DFT results

HSE06@PBE run on beta-Ge₃N₄, (0001) surface, 6.2 Å film finished: electron affinity = 4.65 eV
WC run on Ge₄Si₂Ta₃ (C2) finished: calculated band gap = 0.00 eV